{"compound": "amorphous InGaZnO4 (a-InGaZnO4)", "system": "O atom (bonded to 2 In and 1 Zn; 3.53 Å from the defect) at an O vacancy (charge 0; the missing O was bonded to 3 In and 1 Ga; nearest metals In at 1.7 Å, In at 2.2 Å, Ga at 2.2 Å, In at 2.3 Å and Ga at 3.5 Å)", "method": "r2SCAN", "remark": "such values missed their lab check; a learned potential made the glass; it may ionize in a larger cell", "nuclear quadrupole coupling constant C_Q of ¹⁷O [MHz]": 4.85, "electric-field-gradient (EFG) asymmetry η": 0.48}